{"compound": "SnSiGe2", "space_group": "Imm2", "method": "DFT-LDA", "calculated energy gap [eV]": 0.00}
{"compound": "TiBr2", "space_group": "C2/m", "system": "sheet, 2 layers", "method": "r2SCAN+rVV10+SOC", "calculated energy gap [eV]": 0.28}
{"compound": "Ti3Te", "system": "(111)-oriented film, around 7 angstroms thick, outermost titanium swapped out for tin", "method": "WC", "calculated energy gap [eV]": 0.00}
{"compound": "In3AlSb4", "space_group": "Fmm2", "method": "PBEsol+D3", "calculated energy gap [eV]": 0.21}
{"compound": "Fe6Al2GaB6", "space_group": "C2/m", "method": "rMS-RPBEl", "calculated energy gap [eV]": 0.00}
{"compound": "Sc5ZrRu6", "space_group": "Immm", "system": "(001) facet, film thickness 20.2 Å", "method": "HISS", "calculated energy gap [eV]": 0.00}
{"compound": "Sc5CO5", "space_group": "C2/m", "system": "(100) facet, film thickness 4.7 Å", "method": "HSEsol", "calculated energy gap [eV]": 0.00}
{"compound": "Cs5HF4", "space_group": "I4/m", "system": "(110) facet, film thickness 20.1 Å", "method": "HSE", "calculated energy gap [eV]": 3.12}
{"compound": "LaRhPF", "space_group": "P4/nmm", "method": "HSE", "calculated energy gap [eV]": 0.00}
{"compound": "Au5In2Sb2", "space_group": "P-3m1", "system": "(11-20) facet, film thickness 8.2 Å", "method": "r2SCAN+rVV10", "calculated energy gap [eV]": 0.00}
{"compound": "Hf2NbSnS8", "space_group": "P2/m", "system": "freestanding sheet, 1L", "method": "HSE06+D3(BJ)", "calculated energy gap [eV]": 0.00}
{"compound": "Mg4Pt5Al", "space_group": "P4/mmm", "method": "HSE", "calculated energy gap [eV]": 0.00}
{"compound": "NiAs-type BaO", "space_group": "P63/mmc", "method": "r²SCAN", "calculated energy gap [eV]": 2.90, "lab value": "BaO (NaCl structure, Fm-3m): band gap 3.98 eV (2 K, direct, at X)"}
{"compound": "BaIr2Sn2", "space_group": "P4/nmm", "system": "(100) facet, film thickness 9.1 Å", "method": "r2SCAN+D3(BJ)-ATM", "calculated energy gap [eV]": 0.00}
{"compound": "VCu2", "space_group": "I4/mmm", "method": "HISS", "calculated energy gap [eV]": 0.00}
{"compound": "Be3Zn3SiGe5As12", "space_group": "C2", "method": "HSE", "calculated energy gap [eV]": 1.40}